the reaction Me-amd* → CH3NC(CH2)NCH3* + H* on Ru(10-11) (Me-amd: N,N'-dimethylacetamidinate) was studied in r2SCAN+rVV10//rev-vdW-DF2 (remark: not checked against measurements), where its reaction energy at infinite separation of the adsorbed species equals -0.24 eV.